mBJ run on monoclinic Mg3CdZn2Se6 in Cm finished: calculated widest gap near the Fermi level = 2.855 eV, calculated gap between filled and empty levels = 2.855 eV
AM05 run on InGa4AlSb6 in P2, neutral Sb vacancy (next to 4 Ga), 24-atom cell (remark: doubtful) finished: net spin moment of the cell = 0.000 μB, largest spin moment on one atom = 0.000 μB
N12 run on hexagonal perovskite Ba3CaRu2O9, neutral Ca_i, 30-atom supercell (remark: not the ground state; doubtful: the moment doesn't fit the electron count, so bands are partly filled on this k-mesh) finished: net spin moment of the cell = 0.900 μB, largest spin moment on one atom = 1.232 μB
rVV10 run on Sn3Ge5Se5Te3 in Cm, neutral Se vacancy (site 4 of 4), 32-atom cell, from the pure elements finished: formation energy = 2.19 eV
r²SCAN+D3(BJ)-ATM+SOC run on monoclinic HfSn4SSe9 in Cm, sheet, 1 layer thick (remark: doubtful: it includes the strain energy of another functional's geometry) finished: formation energy = -0.58 eV per atom
r2SCAN run on Cr2TiO4 in C2/c, V substituting for Ti, 1 in 4 finished: calculated widest gap near the Fermi level = 0.763 eV, calculated gap between filled and empty levels = 0.763 eV
MACE-MPA-0 (machine-learned potential) run on Nb3WRh4Ni8 in I4/mmm finished: bulk modulus = 254 GPa
LDA run on tetragonal AgAl3As2Se2 in P-4m2, P_Se, substitution level 1/8 (remark: doubtful) finished: net spin moment of the cell = 0.129 μB, largest spin moment on one atom = 0.023 μB
r2SCAN run on orthorhombic Zr4CoNi in Cmme finished: density of states within about 0.4 eV of the Fermi level = 1.103 states/eV per atom
HSE06 run on monoclinic RuCu5(100) surface in C2/m, t_film = 15.4 Å finished: calculated band gap = 0.00 eV
MS-B86bl run on Rb2OsF6 in P-3m1 finished: density of states within about 0.4 eV of the Fermi level = 0.388 states/eV per atom, spin polarisation near the Fermi level = -99.86 %, largest spin moment on one atom = 1.601 μB
r2SCAN run on monoclinic In2AlP3 in C2, Ru_In (site 2 of 3), substitution level 1/16 finished: lattice constant a = 5.719 Å, lattice constant b = 17.28 Å, lattice constant c = 5.713 Å, mean distance from the doped site to its 4 nearest neighbours = 2.296 Å, change in volume per atom = -1.351 %
HSE12s run on juangodoyite Na2CuC2O6 in P21/c, Ag substituting for Na, 1 in 8 finished: calculated gap between filled and empty levels = 4.806 eV, net spin moment of the cell = 4 μB, largest spin moment on one atom = 0.813 μB
HSE06 run on trigonal Sc2AuGa3 in P3m1, neutral Sc_i, 36-site supercell, all Δμ = 0 relative to the elemental phases (remark: doubtful: it includes the strain energy of another functional's geometry) finished: formation energy = 2.49 eV
HSE06 run on η-Ti3N2(11-20) surface, t_film = 4.5 Å (remark: doubtful: it includes the strain energy of another functional's geometry) finished: surface energy = 2.77 J/m²
HSE06 run on cubic LiPd2 in Fd-3m, neutral V_Pd, Li-rich limit, 24-atom supercell (remark: doubtful: it includes the strain energy of another functional's geometry) finished: formation energy = 0.53 eV
PBEsol run on hexagonal SrBi2O6(10-11) surface in P6_3/mcm, t_film = 6.6 Å finished: ionization potential = 6.75 eV
PBEsol run on tetragonal Mn3Co(100) surface in I4/mmm, t_film = 6.9 Å (remark: doubtful) finished: calculated band gap = 0.00 eV
PET-OMat-S (machine-learned potential) run on orthorhombic BaNiF4 (barium nickel fluoride) in Cmc2_1, (010) surface, t_film = 21.6 Å finished: surface energy = 0.30 J/m²
HSE06 run on trigonal MoCrC2 in P-3m1, neutral V_C (site 1 of 2), 32-site supercell, all Δμ = 0 relative to the elemental phases (remark: doubtful: it includes the strain energy of another functional's geometry) finished: formation energy = 0.88 eV
r²SCAN+SOC run on monoclinic AgCu2O4 in C2/c, Pt_Cu, substitution level 1/8 finished: density of states within about 0.4 eV of the Fermi level = 0.357 states/eV per atom
r²SCAN+rVV10 run on orthorhombic CaNi2P4(100) surface in Fddd, t_film = 3.8 Å finished: density of states within about 0.2 eV of the Fermi level = 0.318 states/eV per atom
r2SCAN run on orthorhombic Nb2NiSi2 in Immm finished: formation energy = -0.77 eV per atom
HSE06 run on trigonal Sc3Zn2Ga(11-20) surface in P-3m1, t_film = 7.0 Å (remark: doubtful: it includes the strain energy of another functional's geometry) finished: surface energy = 1.41 J/m²
HSEsol run on In2GaTeSe2, neutral V_Ga (next to 1 In and 3 Te) in a sheet, 36-atom supercell finished: calculated widest gap near the Fermi level = 1.357 eV, net spin moment of the cell = 1 μB, largest spin moment on one atom = 0.456 μB
PBEsol run on trigonal ZnV2O4 in P3m1, neutral O_i, 42-site supercell, all Δμ = 0 relative to the elemental phases (remark: doubtful) finished: formation energy = -1.30 eV
r²SCAN+rVV10 run on rhombohedral BaNi2Ge in R-3m finished: density of states within about 0.4 eV of the Fermi level = 0.653 states/eV per atom
PBEsol run on trigonal SrCaNi3(11-20) surface in P3m1, t_film = 8.0 Å finished: density of states within about 0.2 eV of the Fermi level = 1.165 states/eV per atom
optPBE-vdW run on monoclinic In2Sn3S7 in P2_1/m, neutral V_S (site 6 of 7), 48-site supercell, all Δμ = 0 relative to the elemental phases (remark: doubtful: it includes the strain energy of another functional's geometry) finished: formation energy = 1.57 eV
r²SCAN+D3(BJ)-ATM run on monoclinic Nb2WMo2S10 in Cm finished: formation energy = -1.13 eV per atom
PBEsol run on rhombohedral CsAcS2(11-20) surface in R-3m, t_film = 11.1 Å finished: surface energy = 0.62 J/m²
MACE-MPA-0 (machine-learned potential) run on Hf4Ru5Sn in P4/mmm finished: bulk modulus = 192 GPa